Calculated properties

bixbyite In2O3 in Ia-3, C on O's site next to F on O's site, charge 0, spin 1/2, about C1 symmetry, nucleus: F with 2 In at 2.16 to 2.19 Å, part of the defect, 3.0 Å from the atom with the most spin by HSE06 (remark: this charge is never the stable one; in a test radical the isotropic part was over 25% off the all-electron value) -> ¹⁹F principal hyperfine coupling constant (smallest in magnitude) -3.42 MHz, principal value of A(¹⁹F) with the second-largest magnitude -5.17 MHz, ¹⁹F principal hyperfine coupling constant (largest in magnitude) 24.9 MHz, core contribution to the ¹⁹F Fermi-contact hyperfine coupling -4.51 MHz
ordered Hf0.5Zr0.5O2 in Pc, (F_O–Ta_Hf) defect complex, polar orthorhombic phase, Hf and Zr in alternate (001) planes, charge -1, spin 1/2, on the O site with 2 Hf and 2 Zr at a mean 2.19 Å, about C1 symmetry, nucleus: F with 2 Zr at 2.16 to 2.33 Å, 1 Hf at 2.21 Å and 1 O at 2.47 Å, part of the defect, 3.08 Å from the atom with the most spin by HSE06 (remark: this charge is never the stable one; in a test radical the isotropic part was over 25% off the all-electron value) -> ¹⁹F principal hyperfine coupling constant (smallest in magnitude) 14.1 MHz, principal value of A(¹⁹F) with the second-largest magnitude 14.2 MHz, ¹⁹F principal hyperfine coupling constant (largest in magnitude) 25.0 MHz, core contribution to the ¹⁹F Fermi-contact hyperfine coupling -1.03 MHz
alpha-quartz GeO2 in P3_121, (F_O–F_O) defect complex, charge +1, spin 1/2, about C1 symmetry, nucleus: F with 1 Ge at 1.79 Å, part of the defect, 2.18 Å from the atom with the most spin by HSE06 (remark: this charge is never the stable one; in a test radical the isotropic part was over 25% off the all-electron value) -> ¹⁹F principal hyperfine coupling constant (smallest in magnitude) 601 MHz, principal value of A(¹⁹F) with the second-largest magnitude 604 MHz, ¹⁹F principal hyperfine coupling constant (largest in magnitude) 1059 MHz, core contribution to the ¹⁹F Fermi-contact hyperfine coupling -94.4 MHz
monoclinic ZrO2, (Nb_Zr–F_i) defect complex, charge -2, spin 1, about C1 symmetry, nucleus: F with 3 Zr at 2.20 to 2.40 Å and 5 O at 2.30 to 2.53 Å, part of the defect, 3.28 Å from the atom with the most spin by HSE06 (remark: in a test radical the isotropic part was over 25% off the all-electron value) -> ¹⁹F principal hyperfine coupling constant (smallest in magnitude) -0.66 MHz, principal value of A(¹⁹F) with the second-largest magnitude -1.46 MHz, ¹⁹F principal hyperfine coupling constant (largest in magnitude) 7.07 MHz, core contribution to the ¹⁹F Fermi-contact hyperfine coupling -1.00 MHz